Simulation summary

unsupported 7-cation-layer HfO₂ (210) slab cleaved from the antipolar Pbca phase, indices in the a, b, c = 10.0, 5.2, 5.0 Å setting, adsorbate-free | r2SCAN+rVV10 (remark: not checked against measurements) | tensile surface stress along the 5.04 Å in-plane lattice vector (compression negative) -1.92 N/m | in-plane surface stress normal to the 5.04 Å lattice vector (positive = tensile) 3.90 N/m | surface shear stress magnitude along the 5.04 Å cell vector 0.00 N/m